First-principles data

compound  case  method  remark  binding energy (positive if bound) relative to interstitial H 3.6 Å into the h-BN (Fermi level at the VBM of monolayer MoS2) [eV]
(V_N + H) complex near the h-BN/monolayer-MoS2 interface  1.8 Å into the h-BN from interface 1  r2SCAN+rVV10  one site in one model; includes a wider rearrangement of the stack; not checked against measurements  0.09